Computed values

| crystal | symmetry | system | functional | result | measured |
|---|---|---|---|---|---|
| rutile (TiO$_{2}$) | - | (100) surface plane, 11.5 Å film | PBEsol | CBM depth below vacuum 5.54 eV | TiO2 (rutile, P42/mnm): electron affinity = 4 eV (single crystal, vacuum-reduced n-type, derived using Au work function 4.9 eV, Au Schottky barrier height) |
| PdNiGaAl (110) surface | P4mm, no. 99 | 8.3 Å film | PBEsol | vacuum work function 4.81 eV | - |